{"compound": "Pd2BaPAs", "space_group": "#123", "system": "+3% biaxial (001) strain at constant perpendicular cell length", "method": "DFT (PBE)", "strain-induced change in total energy [meV atom⁻¹]": 15.48, "⟨σ∥⟩ (tension positive) [GPa]": 3.886}
{"compound": "Ge2S3Se", "space_group": "#156", "method": "rVV10", "V/N [Å³/atom]": 21}
{"compound": "GeSnI4", "system": "sheet", "method": "hybrid DFT (HSE06)", "electron affinity χ [eV]": 3.8}
{"compound": "Co-Pt-Ni compound Co2PtNi2", "space_group": "#166", "system": "(0001) biaxial strain, ε = +0.8%", "method": "DFT (PBE)", "average DOS within approximately ±0.2 eV of the Fermi level [states/eV per atom]": 1.225, "spin polarization around the Fermi energy [%]": -73.62, "maximum site-projected spin moment [μ_B]": 1.835}